First-principles data

1. scandium trialuminide (Al3Sc) in Pm-3m, No. 221, L12 structure, in tension along [210], other stresses relaxed: r2SCAN small-strain Young's modulus 196 GPa
2. niobium nitride (NbN) in Fm-3m, No. 225, in compression along [110], other stresses relaxed: r2SCAN (remark: in r2SCAN the structure is unstable, or nearly so, even before it's strained) small-strain Young's modulus 223 GPa